{"formula": "RbSn2Tl2(2 1 3) surface", "sg": "I4/mmm", "xc": "r2SCAN+rVV10", "work function Φ [eV]": 3.53}
{"formula": "Hf2Nb2C3", "sg": "R-3m", "case": "(0001) surface", "xc": "r²SCAN", "work function Φ [eV]": 4.67}
{"formula": "Ir2Ge3", "sg": "R-3c", "case": "(11-23) surface", "xc": "r²SCAN", "work function Φ [eV]": 4.66}
{"formula": "In5Bi3", "sg": "I4/mcm", "case": "(310) surface", "xc": "LDA", "work function Φ [eV]": 4.30}
{"formula": "Ag4Ga4Sr3(1 2 1) surface", "sg": "Immm", "xc": "r²SCAN", "work function Φ [eV]": 3.28}
{"formula": "AlHf2Nb(0 0 1) surface", "sg": "Cmcm", "xc": "r²SCAN", "work function Φ [eV]": 4.31}
{"formula": "CTeY2(10-12) surface", "sg": "P63/mmc", "xc": "r²SCAN", "work function Φ [eV]": 2.71}
{"formula": "La3RhSn(0 0 1) surface", "sg": "Pnma", "xc": "r²SCAN", "work function Φ [eV]": 2.47}
{"formula": "Al2Pd5Y(1 0 0) surface", "sg": "I4/mmm", "xc": "r2SCAN+rVV10", "work function Φ [eV]": 4.39}
{"formula": "Ba4LaO5(1 3 0) surface", "sg": "I4", "xc": "r²SCAN", "work function Φ [eV]": 2.69}
{"formula": "Ru3Ge7", "sg": "Im-3m", "case": "(211) surface", "xc": "r²SCAN", "work function Φ [eV]": 4.57}
{"formula": "FeMo5V6(1 0 1) surface", "sg": "Immm", "xc": "r²SCAN", "work function Φ [eV]": 4.00}
{"formula": "CaNi4P2(2 0 1) surface", "sg": "P42/mnm", "case": "NM calculation", "xc": "r²SCAN", "work function Φ [eV]": 3.92}
{"formula": "Chevrel-phase Mo3S4(21-31) surface", "xc": "r²SCAN", "work function Φ [eV]": 5.28}
{"formula": "Tm3InN", "sg": "Pm-3m", "case": "(110) surface", "xc": "r²SCAN", "work function Φ [eV]": 2.87}
{"formula": "A15 Mo3Si(1 1 0) surface", "sg": "Pm-3n", "xc": "r²SCAN", "work function Φ [eV]": 4.58}